Formula  Space group  Functional  Remark  ΔE_f [eV per atom]  measured
SnCO4  P321, trigonal  DFT-PBEsol  -  -0.8  -
Al4AsPSe3  P-6m2, hexagonal  PBE+D3(BJ)  doubtful: it includes the strain energy of another functional's geometry  -0.2  -
Y2ScAlO6  R-3  rSCAN  -  -3.8  -
Pd2HfTe4Se2  P3m1, trigonal  DFT-PBE  doubtful: it includes the strain energy of another functional's geometry  -0.4  -
GaInSe2  I222, orthorhombic  DFT-PBE  -  -0.4  -
Hf2FeLiO6  Amm2, orthorhombic  DFT-r2SCAN  not the ground state  -2.7  -
GeSb2Se2Te2  R-3m  r²SCAN+rVV10  doubtful: it includes the strain energy of another functional's geometry  0.0  -
NbWHfN3  Imm2, orthorhombic  DFT-PBE  doubtful: it includes the strain energy of another functional's geometry  -0.9  -
Sn3Si3CGe5  P3m1, trigonal  PET-OMat-S (machine-learned potential)  -  0.3  -
AlIr2W  Fm-3m, cubic  DFT-r2SCAN  doubtful: it includes the strain energy of another functional's geometry  -0.1  -
rock-salt ZnTe  Fm-3m  DFT-PBEsol  -  -0.2  ZnTe (F-43m): formation enthalpy = -117.57 kJ/mol, or -0.60927 eV/atom
Cr2LiK3O8  P-3m1, trigonal  DFT-r2SCAN  doubtful: it includes the strain energy of another functional's geometry  -2.1  -
AlGa3In2N6  P3m1, trigonal  PET-OMAD-S (machine-learned potential)  -  -0.5  -
ZrMgO3  Amm2, orthorhombic  DFT-r2SCAN  doubtful: it includes the strain energy of another functional's geometry  -3.0  -
Zr2N  P42/mnm, tetragonal  rSCAN  doubtful: it includes the strain energy of another functional's geometry  -1.4  -
Ni2ScLiO4  P4/mmm, tetragonal  DFT-PBE  -  -1.7  -